At the r²SCAN level, an O atom (bonded to 1 In, 1 Ga and 1 Zn; 2.85 Å from the defect) at interstitial H (charge -1; as H on metal; nearest metals In at 1.8 Å, In at 1.9 Å, Zn at 2.8 Å, Zn at 3.0 Å and Zn at 3.3 Å) in a-InGaZnO₄ at a low density of 5.24 g/cm³ (remark: not checked against measurements; a learned potential made the glass; usually not the lowest form at this charge; includes a lasting rearrangement of the glass; without the cell's charged background, about 0.2 eV higher per unit of positive charge; with the core hole its sign may differ) shows an initial-state oxygen 1s core-electron binding energy minus its mean value in the film without defects of -0.50 eV and an O 1s BE shift (initial state only, same atom, defective minus pristine) of -0.12 eV.

According to PBEsol, the band of the antisymmetric C-H stretch of CH3 bonded to N (the lower in wavenumber of 2 such; 2 modes per cell) at the reacting site after the step O-H* + SiMe2(NMe2)2 → O-SiMe(NMe2)2* + CH4 on SiO₂(101) (α-cristobalite, 4.9 single silanols/nm²) (cell covering 1.6 square nanometres) (remark: not checked against measurements; the product may have lower forms) has an infrared intensity per cell for polarization perpendicular to the surface of 1.2 km/mol.